Formula, Symmetry, Functional, Calculated bandgap energy [eV]
trigonal Zn3Se2Te, "P31m, No. 157", PBEsol, 0.85
monoclinic Cd2BeMgTe4, "Cm, No. 8", OFR2, 1.58